pristine W(100), one impact of a neutral 15 eV He atom, incident along the normal, on a line that passes 1.87 Å from W at the top and 0.60 Å from W 1.5 Å below the top, slab at 0 K by r²SCAN molecular dynamics (remark: not checked against measurements; the error in the total energy is over a tenth of the energy lost; one trajectory, not a mean) => kinetic energy of the scattered He 13.87 eV, kinetic energy of reflected helium normalised to its impact energy (E/E_0) 92.4 %